Li3CuBr6 in R3 was studied in HSE06 hybrid DFT, where its magnetic moment equals 0.20 μB/atom. Within HSE06 hybrid DFT, IrAu3 in Pm-3m is found to have a calculated band gap of 0.00 eV. Al2SbAsS6Se2 in P1 was studied in PET-MAD-S 1.6 (machine-learned potential), where its lowest optical phonon at the zone centre (negative if imaginary) equals 59.12 cm⁻¹. LaErAg2Si2 in P-3m1 was studied in r2SCAN meta-GGA, where its formation energy equals -0.61 eV/atom. Cs2SiF6 in Fm-3m (-2% biaxial strain in the (111) plane) was studied in HSE06 hybrid DFT, where its calculated band gap equals 9.19 eV. Within r2SCAN meta-GGA, GdOH in R-3m (-1.5% biaxial strain in the (0001) plane) is found to have a calculated band gap of 2.72 eV. A two-dimensional structure of SnInBiTe4 was studied in vdW-DF-cx (remark: doubtful: it includes the strain energy of another functional's geometry), where its formation energy equals -0.19 eV/atom. Within r2SCAN meta-GGA, Y5As in R-3m is found to have a volume of 32.0 Å³/atom. Y3IrAl3SnGe in P-6 (uniaxial [11-20] strain of +1.5%) was studied in DFT (PBEsol), where its calculated band gap equals 0.00 eV. Within r2SCAN meta-GGA, In6AlP5Sb2 in R3m (+1.2% biaxial strain in the (0001) plane) is found to have a lattice constant a of 4.305 Å, a lattice constant c of 73.12 Å, a density of 4.731 g/cm³, a mean distance to the nearest neighbour of 2.583 Å, a shortest distance from Sb to its first shell of neighbours of 2.656 Å and a longest distance from Sb to its first shell of neighbours of 2.825 Å. Within HSE06 hybrid DFT, Al3CoNi in P3m1 (constrained to the Al3NiPt lattice) is found to have an elastic constant C33 of 195.3 GPa, an elastic constant C44 of 69.46 GPa, a Poisson's ratio (Hill average) of 0.207, a longitudinal speed of sound in a polycrystal of 6.392 km/s, a transverse speed of sound in a polycrystal of 3.885 km/s and an elastic Debye temperature of 520.9 K. Within HSE06 hybrid DFT, Sn4SiCGe4 in P1 (1 GPa) is found to have a calculated band gap of 0.54 eV.